Computed values

Q: What does ωB97M-V//ωB97X-D3(BJ) give for the electron-impact fragmentation of AsO2Cl gas into the cation AsO2⁺ and the atomic anion Cl⁻ (remark: not checked against measurements)?
A: The thermodynamic energy threshold E_thr at 0 K is 9.48 eV.

Task: estimate the r2SCAN+rVV10 result for the reaction Al-O + NH3 → Al-NH2 + H-O of one molecule with one Al-O bond in Zr2Al2O7 in non-crystalline form (local environment of one typical 1.85 Å bond: 6 O around the attacked Al, 2 Al and 1 Zr around the leaving O, whose remaining bonds make 111° and 114° with that bond) (remark: barely checked against measurements; a learned potential made the glass; other bonds change too; probably about 0.2 eV too low, to judge by coupled cluster on molecules; the search is unsure in glasses with a metal; the attacked bond doesn't fully break).
Answer: TS energy (relative to the isolated molecule and bare glass) 2.53 eV and ΔE‡ relative to the molecule's lowest minimum beside the bond 0.28 eV

Task: estimate the harmonic transition-state theory on rev-vdW-DF2 result for *Mo(HI)NI2 → *MoNI2 + *HI on β-Mo2N(001) (Mo/N-terminated) (remark: this method missed its lab check on barriers; a lower path, on which other bonds change too, may exist; only an estimate, as no saddle converged).
Answer: lg(k_fwd/s⁻¹) at 200 °C 4.9, lg(k_fwd/s⁻¹) at 300 °C 6.3, lg(k_fwd/s⁻¹) at 400 °C 7.2 and log₁₀(k_−1/s⁻¹), reverse step, per site with θ = 1 for each reacting adsorbate, T = 300 °C 3.3

Task: estimate the r2SCAN-D4//ωB97X-D3(BJ) result for the gas-phase reaction e + CrO2H2 → Cr(O)H2 + O⁺ + 2e (remark: not checked against measurements; the double hybrid and the other functionals disagree).
Answer: thermodynamic energy threshold E_thr at 0 K 19.15 eV

Q: What does HISS give for Si dangling bond back-bonded to two Si and one O near the HfSiO4/Si(001) interface (0.7 Å into the Si from interface 1, the upper (001) face of Si against HfSiO4, Fermi level at the VBM of Si, against H2 molecules) (remark: one site in one model; not checked against measurements)?
A: The E^f (q = +1), H-passivated site as reference is 0.86 eV, the E^f (q = 0), H-passivated site as reference is 1.36 eV and the E^f (q = -1), H-passivated site as reference is 2.75 eV.

Q: What does r2SCAN+rVV10 give for anatase TiO2:Sn (1 Sn_Ti per 8 f.u.) (film orientation: (001), biaxial strain: 0%, SG: P-42m) (remark: not checked against measurements)?
A: The strain energy relative to the unstrained cell is 0.0 meV per formula unit and the ⟨σ_∥⟩ (tension positive) is 0.0 GPa.

Task: estimate the PBEsol result for the band of the bend of NH bonded to two Si (one mode per cell) at the reacting site after the step N-H* + SiMe3(NMe2) → N-SiMe3* + HNMe2 on α-cristobalite SiO2(101) with 4.9 NH2 per nm² (1.6 nm² cell) (remark: such values missed their lab check in r2SCAN+rVV10; one of several forms of this termination; the product may have lower forms).
Answer: harm. freq. 1214 1/cm

Task: estimate the r2SCAN+rVV10 result for a supported Rh_3 cluster on bare InP(110) (most stable isomer identified, with any surface reaction) (remark: this method missed its lab check; an atom lies within the surface; it reacts with the surface, and a lower structure may well be missing).
Answer: energy gain per atom on clustering of isolated adatoms (positive if clustering is favourable) 1.06 eV, energy per atom relative to the bulk metal 0.45 eV and per-atom atomization energy of the supported cluster, to free atoms and the bare surface 5.34 eV

Task: estimate the r2SCAN+rVV10 result for a free-standing (100) film of 6 cation layers cut from monoclinic (P21/c) Hf0.5Zr0.5O2 (Hf and Zr in alternate planes, with 1 × (O replaced by 2 F) on each face per 27 Å² cell) (remark: not checked against measurements).
Answer: mean bond length of F bound to 1 cation (at the face with the higher vacuum level) 1.91 Å, mean Bader charge of F bound to 1 cation (at the face with the higher vacuum level) -0.69 e, average bond length of 2-fold coordinated F at the surface with the higher vacuum level 2.09 Å, Bader charge averaged over F atoms bound to 2 cations on the face of higher vacuum level -0.73 e, average bond length of 2-fold coordinated O at the surface with the higher vacuum level 1.95 Å and Bader charge averaged over O atoms bound to 2 cations on the face of higher vacuum level -1.17 e

Q: What does r2SCAN+rVV10 give for wurtzite ZnO with 4.17% of the anions replaced by Se (unstrained Zn48O46Se2 supercell) (remark: not checked against measurements)?
A: The thickness-mode electromechanical coupling coefficient kt² is 7.9 %.

Q: What does PBEsol give for TiO2 (rutile) ((100) film clamped to the lattice of IrO2, space group Pnn2, the ideal rutile cell's axes) (remark: not checked against measurements; the cell is polar, so this may be a frozen ferroelectric's response; undoped rutile TiO2 comes out much too soft)?
A: The ionic polarisation using formal charges is 47.0 μC/cm².

Task: estimate the r2SCAN on r2SCAN+rVV10 geometries result for a C atom (in C2H6ClSi; bonded to 3 H and Si; one of 2 alike) of reacted SiMe2Cl2 (split into C2H6ClSi (on O and Ru) and Cl (on Ru)) on O-precovered Ru(0001) (0.25 ML, hcp sites, 2×2) (adsorbed at a surface density of 0.99 × 10¹⁴ per cm²) (remark: other products may be lower; the hole is probably overscreened in this small cell).
Answer: net Bader charge of the core-ionized carbon atom, core-hole charge included -1.41 e and Bader electrons gained by the adsorbate upon core-hole creation (overestimates the charge transfer) 0.39